Relaxed structures from a DFT study of these cases:
- TiI4 adsorbed on a full inhibitor layer of butanethiol (bound by BuSH → C4H9S* + ½ H2; 6.1 per nm²) on bare Cu(111)
- the reaction [C4H9S]* + TiI4 → I* + [C4H9S]TiI3 at a full inhibitor layer of butanethiol (bound by BuSH → C4H9S* + ½ H2; 6.1 per nm²) on bare Cu(111)
- the reaction TiI4 → TiI3* + I* at a full inhibitor layer of butanethiol (bound by BuSH → C4H9S* + ½ H2; 6.1 per nm²) on bare Cu(111)
- TiI4 adsorbed on a full inhibitor layer of butanethiol (bound by BuSH → C4H9S* + ½ H2; 6.1 per nm²), less one molecule per cell, on bare Cu(111)
- the reaction [C4H9S]* + TiI4 → I* + [C4H9S]TiI3 at a full inhibitor layer of butanethiol (bound by BuSH → C4H9S* + ½ H2; 6.1 per nm²), less one molecule per cell, on bare Cu(111)
- the reaction TiI4 → TiI3* + I* at a full inhibitor layer of butanethiol (bound by BuSH → C4H9S* + ½ H2; 6.1 per nm²), less one molecule per cell, on bare Cu(111)

They can include metastable forms and reference structures, such as a clean host or a free molecule. Learned potentials proposed many of the starting structures, and made any amorphous part.

A slab (C32Cu108H72I4S8Ti), relaxed in r2SCAN+rVV10 with the first 54 atoms held:
225
Lattice="13.0813 0 0 -6.5407 11.3288 0 0 0 30" pbc="T T F"
Cu 2.907 0 6
Cu 7.267 0 6
Cu 11.628 0 6
Cu 0.727 1.259 6
Cu 5.087 1.259 6
Cu 9.448 1.259 6
Cu -1.454 2.518 6
Cu 2.907 2.518 6
Cu 7.267 2.518 6
Cu 0.727 3.776 6
Cu 5.087 3.776 6
Cu 9.448 3.776 6
Cu -1.454 5.035 6
Cu 2.907 5.035 6
Cu 7.267 5.035 6
Cu -3.634 6.294 6
Cu 0.727 6.294 6
Cu 5.087 6.294 6
Cu -1.454 7.553 6
Cu 2.907 7.553 6
Cu 7.267 7.553 6
Cu -3.634 8.811 6
Cu 0.727 8.811 6
Cu 5.087 8.811 6
Cu -5.814 10.07 6
Cu -1.453 10.07 6
Cu 2.907 10.07 6
Cu 1.454 0 8.056
Cu 5.814 0 8.056
Cu 10.174 0 8.056
Cu -0.727 1.259 8.056
Cu 3.634 1.259 8.056
Cu 7.994 1.259 8.056
Cu 1.454 2.518 8.056
Cu 5.814 2.518 8.056
Cu 10.174 2.518 8.056
Cu -0.727 3.776 8.056
Cu 3.634 3.776 8.056
Cu 7.994 3.776 8.056
Cu -2.907 5.035 8.056
Cu 1.454 5.035 8.056
Cu 5.814 5.035 8.056
Cu -0.727 6.294 8.056
Cu 3.634 6.294 8.056
Cu 7.994 6.294 8.056
Cu -2.907 7.553 8.056
Cu 1.454 7.553 8.056
Cu 5.814 7.553 8.056
Cu -5.087 8.811 8.056
Cu -0.727 8.811 8.056
Cu 3.634 8.811 8.056
Cu -2.907 10.07 8.056
Cu 1.454 10.07 8.056
Cu 5.814 10.07 8.056
Cu 6.542 1.243 10.123
Cu 10.88 1.236 10.13
Cu 2.168 1.258 10.109
Cu -0.014 2.522 10.087
Cu 4.353 2.504 10.078
Cu 8.718 2.51 10.097
Cu 2.183 3.764 10.122
Cu 6.544 3.754 10.097
Cu 10.891 3.76 10.128
Cu -0.009 5.021 10.135
Cu 4.344 5.031 10.08
Cu 8.715 5.024 10.081
Cu -2.188 6.287 10.105
Cu 2.179 6.293 10.081
Cu 6.541 6.301 10.079
Cu -0.008 7.527 10.087
Cu 8.719 7.538 10.114
Cu 4.35 7.56 10.111
Cu -2.191 8.8 10.133
Cu 2.155 8.792 10.135
Cu 6.533 8.817 10.122
Cu -4.368 10.06 10.097
Cu -0.006 10.066 10.096
Cu 4.355 10.07 10.094
Cu -6.53 11.322 10.134
Cu -2.182 11.315 10.112
Cu 2.182 11.296 10.097
Cu 5.143 1.291 12.131
Cu 11.547 2.472 12.149
Cu 5.094 3.818 12.091
Cu 9.38 3.762 12.138
Cu 2.961 5.043 12.132
Cu 7.225 5.068 12.1
Cu 0.752 6.282 12.132
Cu 5.098 6.299 12.108
Cu 9.413 6.287 12.148
Cu -1.444 7.488 12.144
Cu 7.226 7.51 12.142
Cu 0.698 8.78 12.147
Cu -3.664 11.315 12.108
Cu 0.741 11.271 12.138
Cu 9.406 1.234 12.151
Cu 0.723 1.292 12.155
Cu 2.931 2.57 12.164
Cu 7.236 2.622 12.168
Cu 0.779 3.793 12.162
Cu -1.396 5.035 12.169
Cu 2.916 7.528 12.166
Cu -3.61 8.8 12.155
Cu 5.078 8.8 12.172
Cu 2.863 9.999 12.164
Cu -5.812 10.114 12.2
Cu -1.462 10.133 12.164
Cu 5.108 11.327 12.163
S 3.775 1.419 13.886
S 7.859 1.367 13.908
S -0.1 2.569 13.901
S -2.872 5.053 13.889
S -4.97 8.934 13.947
S -0.809 8.889 13.926
S 4.278 10.11 13.941
I 2.162 6.082 14.416
H 9.887 2.235 14.924
H 1.374 8.885 14.984
H 0.212 0.491 15.099
H 5.216 2.925 15.11
H -2.775 7.127 15.108
H 4.086 8.1 15.242
H 5.757 8.698 15.223
H 0.51 10.417 15.216
H -4.163 10.793 15.235
C 0.423 1.536 15.344
C 9.03 1.677 15.309
C 0.413 9.329 15.253
H -3.068 9.414 15.338
H 1.505 1.668 15.427
C 4.369 2.299 15.401
C -3.122 6.126 15.375
C 4.711 8.988 15.351
C -4.117 9.715 15.395
H 8.881 6.158 15.545
H 9.369 0.684 15.613
H 3.549 2.946 15.726
H 5.653 0.756 16.145
H 8.171 3.458 16.147
H -1.291 5.574 16.347
C 8.324 2.41 16.436
H 3.962 0.508 16.508
C 4.739 1.276 16.457
H 11.709 1.743 16.478
H -0.27 7.759 16.548
C -0.312 1.991 16.59
H 7.33 1.982 16.584
C -2.367 5.558 16.56
C -0.079 8.837 16.598
H -0.253 3.082 16.675
H 10.445 4.505 16.691
C -4.757 9.304 16.704
H 7.283 9.642 16.728
C 4.456 9.692 16.669
H 3.429 10.073 16.682
H 8.297 8.211 16.781
H -1.034 9.322 16.832
H 5.107 10.57 16.756
H 1.849 8.568 17.497
H 10.124 2.676 17.592
H 0.261 0.266 17.748
C 9.1 2.327 17.747
H -2.359 7.37 17.724
C 0.927 9.121 17.709
H 1.191 10.186 17.692
C 4.911 1.901 17.837
H 5.563 2.779 17.773
C -2.657 6.324 17.847
H 4.002 7.897 17.764
H -2.956 9.58 17.847
H -4.015 10.974 17.843
C 0.236 1.356 17.863
H 5.68 8.386 17.878
C 4.654 8.772 17.872
C -4.008 9.882 17.902
H 9.184 1.272 18.041
H 1.276 1.675 18.007
H 9.34 6.334 18.021
H 3.942 2.284 18.173
I 2.207 5.005 18.191
H 6.436 0.535 18.554
H 8.38 4.185 18.594
C 5.455 0.914 18.857
C 8.454 3.128 18.866
H -0.87 5.66 18.878
H 4.788 0.055 18.962
H 11.456 1.401 18.972
H 6.327 5.943 19.047
C -0.589 1.722 19.088
H 7.446 2.774 19.081
C -1.947 5.719 19.05
H 0.208 7.661 19.136
C 0.403 8.734 19.084
H -0.588 2.804 19.247
H -2.305 4.705 19.245
C -4.597 9.441 19.231
C 4.354 9.491 19.182
H 3.344 9.908 19.171
H -4.559 8.353 19.331
H -0.528 9.258 19.312
H 7.438 9.749 19.318
H 5.048 10.319 19.343
H 4.849 6.605 19.738
H 5.561 1.373 19.841
H 9.03 3.065 19.792
H 1.122 8.972 19.87
H -0.192 1.257 19.991
C 5.766 6.064 19.979
H -2.108 6.311 19.954
H 4.424 8.824 20.044
H -4.054 9.876 20.073
H 8.491 6.127 20.323
S 5.326 4.361 20.529
Ti 3.1 4.512 20.586
H 6.695 7.832 20.707
C 6.578 6.793 21.036
C 7.95 6.178 21.276
I 2.459 2.17 21.423
H 7.829 5.143 21.609
H 6.008 6.825 21.97
H -4.149 7.986 21.964
I 2.402 6.432 22.159
C 8.77 6.957 22.294
H -3.335 6.499 22.455
H 8.258 6.997 23.258

A slab (C28Cu108H63IS7), relaxed in r2SCAN+rVV10 with the first 54 atoms held:
207
Lattice="13.0813 0 0 -6.5407 11.3288 0 0 0 30" pbc="T T F"
Cu 2.907 0 6
Cu 7.267 0 6
Cu 11.628 0 6
Cu 0.727 1.259 6
Cu 5.087 1.259 6
Cu 9.448 1.259 6
Cu -1.454 2.518 6
Cu 2.907 2.518 6
Cu 7.267 2.518 6
Cu 0.727 3.776 6
Cu 5.087 3.776 6
Cu 9.448 3.776 6
Cu -1.454 5.035 6
Cu 2.907 5.035 6
Cu 7.267 5.035 6
Cu -3.634 6.294 6
Cu 0.727 6.294 6
Cu 5.087 6.294 6
Cu -1.454 7.553 6
Cu 2.907 7.553 6
Cu 7.267 7.553 6
Cu -3.634 8.811 6
Cu 0.727 8.811 6
Cu 5.087 8.811 6
Cu -5.814 10.07 6
Cu -1.453 10.07 6
Cu 2.907 10.07 6
Cu 1.454 0 8.056
Cu 5.814 0 8.056
Cu 10.174 0 8.056
Cu -0.727 1.259 8.056
Cu 3.634 1.259 8.056
Cu 7.994 1.259 8.056
Cu 1.454 2.518 8.056
Cu 5.814 2.518 8.056
Cu 10.174 2.518 8.056
Cu -0.727 3.776 8.056
Cu 3.634 3.776 8.056
Cu 7.994 3.776 8.056
Cu -2.907 5.035 8.056
Cu 1.454 5.035 8.056
Cu 5.814 5.035 8.056
Cu -0.727 6.294 8.056
Cu 3.634 6.294 8.056
Cu 7.994 6.294 8.056
Cu -2.907 7.553 8.056
Cu 1.454 7.553 8.056
Cu 5.814 7.553 8.056
Cu -5.087 8.811 8.056
Cu -0.727 8.811 8.056
Cu 3.634 8.811 8.056
Cu -2.907 10.07 8.056
Cu 1.454 10.07 8.056
Cu 5.814 10.07 8.056
Cu 6.535 1.243 10.126
Cu 10.883 1.233 10.142
Cu 2.154 1.251 10.099
Cu -0.015 2.515 10.084
Cu 4.36 2.505 10.072
Cu 8.715 2.5 10.09
Cu 2.188 3.755 10.118
Cu 6.551 3.756 10.09
Cu 10.895 3.754 10.122
Cu -0.013 5.017 10.142
Cu 4.345 5.035 10.073
Cu 8.721 5.027 10.081
Cu -2.187 6.284 10.109
Cu 2.172 6.283 10.078
Cu 6.545 6.302 10.077
Cu -0.004 7.526 10.091
Cu 8.723 7.546 10.112
Cu 4.343 7.552 10.093
Cu -2.184 8.799 10.128
Cu 2.163 8.798 10.14
Cu 6.549 8.823 10.109
Cu -4.362 10.078 10.112
Cu -0.006 10.059 10.088
Cu 4.356 10.07 10.092
Cu -2.189 11.322 10.132
Cu 2.184 11.3 10.105
Cu 6.534 11.319 10.169
Cu 2.948 2.508 12.141
Cu 0.799 3.776 12.148
Cu 5.098 3.827 12.073
Cu 9.395 3.757 12.105
Cu 2.961 5.013 12.13
Cu 7.232 5.073 12.095
Cu 0.757 6.266 12.137
Cu 5.098 6.297 12.101
Cu 9.404 6.317 12.147
Cu -1.433 7.488 12.142
Cu 2.928 7.521 12.144
Cu 7.224 7.521 12.142
Cu -3.589 8.826 12.14
Cu 0.719 8.777 12.147
Cu 5.09 8.787 12.096
Cu 0.733 11.269 12.112
Cu 2.853 0.025 12.163
Cu 0.697 1.291 12.171
Cu 5.146 1.326 12.167
Cu 9.42 1.252 12.161
Cu 11.57 2.472 12.156
Cu 7.229 2.629 12.167
Cu -1.402 5.023 12.183
Cu 2.898 9.988 12.183
Cu -5.822 10.101 12.219
Cu -1.458 10.152 12.158
Cu 5.078 11.277 12.227
S 7.931 1.421 13.885
S -0.123 2.61 13.934
S -2.893 5.129 13.883
S -4.908 8.917 13.945
S -0.773 8.917 13.91
S 3.81 1.24 13.98
S 4.034 10.459 14.098
I 2.269 6.202 14.412
H 4.847 8.181 14.449
H 4.312 3.438 14.834
H 2.571 3.13 14.871
H 1.321 9.681 14.875
H 12.642 0.505 15.047
C 4.846 9.1 15.049
H 9.69 2.556 15.094
C 3.55 2.698 15.098
H -2.658 7.216 15.05
H 1.231 1.09 15.231
H 5.888 9.389 15.187
C 0.178 1.377 15.278
H 7.73 4.04 15.308
C 0.379 9.331 15.306
H -4.029 10.694 15.316
C 8.722 2.146 15.391
C -2.714 6.182 15.389
H -3.006 9.267 15.36
C -4.04 9.609 15.429
H -0.601 5.912 15.519
H -0.304 11.317 15.724
H 0.562 8.377 15.809
C 7.825 3.201 16.009
H 9.447 6.043 15.964
H 8.885 1.299 16.064
H 6.815 2.794 16.14
C -1.477 5.787 16.166
H 3.091 8.646 16.206
C -0.219 10.357 16.246
H -1.516 4.722 16.419
C 4.153 8.854 16.378
H 4.772 6.802 16.455
H -1.238 10.067 16.525
C -0.195 1.994 16.613
H -1.234 2.342 16.567
C 3.647 2.294 16.556
H 4.616 1.82 16.748
H 8.259 8.087 16.734
C -4.696 9.176 16.723
H 2.886 1.537 16.779
H 0.422 2.883 16.791
H 7.379 9.604 16.788
H 4.198 9.761 16.995
C 4.785 7.676 17.117
H 9.372 4.092 17.212
H 4.208 4.256 17.245
H -1.271 7.679 17.165
H 1.657 10.758 17.233
C 8.359 3.697 17.35
H 2.486 3.961 17.274
H 7.336 5.614 17.293
H 5.84 7.892 17.317
C -1.302 6.617 17.434
C 3.456 3.494 17.481
H 0.845 6.372 17.546
C 0.627 10.505 17.509
H 12.393 0.149 17.598
H 0.985 0.634 17.795
C -0.042 1.017 17.772
H -2.911 9.114 17.921
C -3.888 9.607 17.944
H -3.685 10.683 17.888
H 6.611 1.215 17.994
H 8.454 2.849 18.037
C 7.458 4.76 17.967
H 0.684 9.533 18.017
H -2.179 6.49 18.084
H 6.461 4.356 18.161
C -0.033 6.237 18.186
H 3.025 7.073 18.229
C 4.067 7.344 18.417
C 6.606 0.226 18.459
H -0.057 5.185 18.487
H -0.971 11.323 18.727
C 3.545 3.104 18.95
H 7.857 5.129 18.914
H 4.544 6.504 18.928
C -0.379 1.664 19.109
H 11.679 2.046 19.108
H 0.107 6.841 19.085
H 4.069 8.196 19.101
H 2.8 2.342 19.196
H 4.527 2.687 19.188
C -4.602 9.277 19.247
H 0.286 2.508 19.309
H 8.299 8.202 19.329
H -5.573 9.777 19.296
H 7.184 0.29 19.383
H 3.375 3.961 19.604
H -0.283 0.96 19.937
H -4.02 9.587 20.116

A molecule (C4H9I3STi), relaxed in r2SCAN+rVV10:
18
C4H9I3STi
C 2.266 0.174 1.923
C 1.611 -0.266 0.622
C 0.46 0.651 0.219
C -0.171 0.209 -1.088
S -1.587 1.29 -1.558
H 2.674 1.183 1.834
H 1.544 0.179 2.742
H 3.083 -0.492 2.202
H 1.233 -1.289 0.724
H 2.356 -0.291 -0.18
H -0.303 0.653 1.004
H 0.815 1.682 0.121
H -0.504 -0.833 -1.015
H 0.528 0.255 -1.926
Ti -3.078 -0.364 -1.433
I -2.555 -2.168 -3.186
I -5.29 0.778 -1.946
I -3.08 -1.353 0.942
